Computed values

(100)-oriented Si0.5Ge0.5 in the 2×1 dimer reconstruction with one chemisorbed Cl at every dimer atom, Xe atom (no bond to the surface) of reacted XeF2 (split into Xe (with no bond to the surface), F (on Ge and Si) and F (on Si)), coverage 0.82 per nm² by HSE06 ΔSCF on r2SCAN+rVV10 geometries (remark: not checked against measurements; one random arrangement of the alloy; other products may be lower) => ΔBE(Xe 3d5/2) vs. gas-phase XeF2 (reference Xe bonded to 2 F) -4.46 eV